Calculated properties

An Al atom (bonded to 5 O at 1.83 to 1.95 Å; 4.4 Å from the defect's centre; 1.0 Å into the amorphous Al2O3 from the interface) at interstitial H (charge +1; 2.2 Å into the amorphous Al2O3 from the interface) in a stack of amorphous ZrO₂ on an amorphous Al₂O₃ substrate was studied in HSE06 ΔSCF (remark: atoms' shifts narrowly missed their lab check; one small model of the interface; includes a wider rearrangement of the stack; the frozen core made Al's shifts 12% off in test molecules), where its Al 2p core-level shift relative to the same atom in the defect-free structure equals 0.11 eV.